DFT results

* low-density a-InGaZnO4 (ρ = 4.75 g/cm³), O atom (of a hydroxyl; neighbours Ga at 1.85 Å (which has 4 O), Zn at 1.93 Å (4 O); H at 1.014 Å; 1.01 Å from the defect) at interstitial H (charge -1; as a hydroxyl; nearest metals Ga at 2.3 Å, Zn at 2.5 Å, Ga at 2.7 Å, Ga at 2.8 Å and Zn at 3.0 Å): DFT (r2SCAN) (remark: not checked against measurements; a learned potential made the glass; it may ionize in a larger cell; metals trap two of the electrons, and in HSE06 such forms are almost never as stable as charge +1; includes a lasting rearrangement of the glass; without the cell's charged background, about 0.2 eV higher per unit of positive charge; with the core hole its sign may differ) initial-state O 1s core-level shift (CLS) from the mean O binding energy in the defect-free film 0.24 eV, O 1s binding energy shift without final-state effects, relative to the same atom in the absence of the defect 0.54 eV